Computed values

KScS2 (R-3m), P on S's site by the study of a defect (r2SCAN, along one configuration coordinate) → acceptor-related photoluminescence bandwidth (room temperature) 0.40 eV, HR factor of the defect 15.8